Calculations on Ca<sub>2</sub>Zn<sub>2</sub>S<sub>3</sub>O (Pmm2, orthorhombic) with DFT (PBEsol) (remark: doubtful: the cell and its end members may not have kept one structure) yield an enthalpy of mixing ΔH<sub>mix</sub> from the Pmmn end members CaZnO<sub>2</sub> and CaZnS<sub>2</sub> of 99.77 meV atom⁻¹.

With MACE-MPA-0 (machine-learned potential), we obtain for Ca2Zn2SO3 (Pmm2) (remark: doubtful: the cell and its end members may not have kept one structure) an enthalpy of mixing ΔH<sub>mix</sub> from the Pmmn end members CaZnO<sub>2</sub> and CaZnS<sub>2</sub> of 135.1 meV atom⁻¹.

Calculations on CaZnSO (Pmm2, orthorhombic) with optB88-vdW+U (remark: doubtful: it includes the strain energy of another functional's geometry) yield an enthalpy of mixing ΔH<sub>mix</sub> from the Pmmn end members CaZnO<sub>2</sub> and CaZnS<sub>2</sub> of 210.3 meV atom⁻¹.